We ran DFT-r2SCAN on VReFe2 (#216) and found that its ΔHf is 0.00 eV atom⁻¹.